Calculated properties

When Cs₄TlNp₃O₁₂ [#139] is calculated with r²SCAN+U, the principal component of the electric field gradient at the cesium site is 8.79 ×10²¹ V/m², the (Vxx − Vyy)/Vzz at the Cs site is 0.11, the absolute value of the nuclear quadrupole coupling constant of cesium is 0.729 MHz, the highest NQR transition frequency for Cs is 0.156 MHz, the principal component of the electric field gradient at the thallium site is -1.03 ×10²¹ V/m² and the (Vxx − Vyy)/Vzz at the Tl site is 0.00.
We ran DFT-HSE06 on CuSb₆O₈(SO₄)₂ [#2] and found that its calculated band gap is 2.91 eV.
We ran r²SCAN+rVV10 shifted to the HSE06 gap on KHgRuBr₆ [#149] and found that its long-wavelength limit of the optical refractive index n∞ is 2.09, its clamped-ion dielectric permittivity ε(∞) is 4.37, its real part of the complex refractive index at 589 nm is 2.21, its Δn(λ → ∞) is 0.208, its birefringence (λ = 589 nm) is 0.350 and its photon energy hν at the 1 per micron onset of direct absorption is 1.80 eV.
When Cd₄SeS₃ [#31] is calculated with r²SCAN+rVV10, the shear elastic modulus is 15.3 GPa, the Young's modulus is 42.4 GPa, the Poisson's ratio is 0.38, the calculated density is 5.02 g/cm3, the modulus of hydrostatic compression is 60.5 GPa and the universal anisotropy factor AU is 0.21.
We ran DFT-r2SCAN on RbSb(CO₃)₂ [#15] and found that its energy spacing of the two uppermost valence bands is 0.00 eV.
When Hf₃Ni₂RhAl₃ [#189] is calculated with DFT-r2SCAN, the nearest-neighbour bond length d(Rh–Al) is 2.51 Å, the nearest-neighbour bond length d(Ni–Al) is 2.57 Å and the nearest-neighbour bond length d(Hf–Ni) is 2.72 Å.
When Pt₂AuIn [#139] is calculated with DFT-r2SCAN, the shear elastic modulus is 46.6 GPa, the Young's modulus is 129 GPa, the Poisson's ratio is 0.39, the calculated density is 17.3 g/cm3, the modulus of hydrostatic compression is 188 GPa and the universal anisotropy factor AU is 0.51.
When La₂Pt₃Al₅ [#72] is calculated with DFT-r2SCAN, the average Bader volume of La is 21.6 Å3, the average Bader volume of Pt is 32.9 Å3 and the average Bader volume of Al is 10.9 Å3.
When La₃Ag₂Zn₃ [#63] is calculated with DFT-r2SCAN, the cell volume per atom is 24.5 A^3/atom.
We ran DFT-r2SCAN on La3Rh2Ge3 [Cmcm] and found that its C_abs/V of a small sphere in water (400–700 nm) is 16 μm²/μm³ and its C_abs/V of a small sphere in water (700–1350 nm) is 6.6 μm²/μm³.
When Pd₃Pt₃Ag₂ [#12] is calculated with DFT-r2SCAN, the ρλ along the worst axis is 12.0 ×10⁻¹⁶ Ω m².
We ran r²SCAN+rVV10 on Sr₂ZnSnSe₅ [#36] and found that its electron DOS mass mde is 0.17 m₀, its effective density of states in the conduction band at 300 K is 1.7e+18 cm⁻³, its energy separation to the next conduction band is 0.62 eV, its valence-band hole effective mass is 0.49 m₀, its hole density-of-states effective mass is 0.68 m₀ and its effective density of states in the valence band at 300 K is 1.4e+19 cm⁻³.
We ran DFT-r2SCAN on Ca₂Pd₇InP₃ [#119] and found that its C_abs/V of a small sphere in water (400–700 nm) is 22 μm²/μm³ and its C_abs/V of a small sphere in water (700–1350 nm) is 6.4 μm²/μm³.
When LiPdH [#123] is calculated with DFT-r2SCAN, the intensity reflection coefficient at 450 nm is 45 %, the intensity reflection coefficient at 550 nm is 37 %, the intensity reflection coefficient at 633 nm is 28 % and the intensity reflection coefficient at 650 nm is 26 %.
We ran DFT-r2SCAN on CuAu [#51] and found that its electron occupation of the 3d subshell per copper atom is 9.8, its DOS-weighted average of E − EF over occupied Cu 3d states is -2.53 eV, its electron occupation of the 5d subshell per gold atom is 9.8 and its DOS-weighted average of E − EF over occupied Au 5d states is -4.86 eV.
We ran r²SCAN+rVV10 on AlAsSe₄ [#15] and found that its mean Bader effective charge QB of Al is 2.23 e, its mean Bader effective charge QB of As is 0.64 e and its mean Bader effective charge QB of Se is -0.72 e.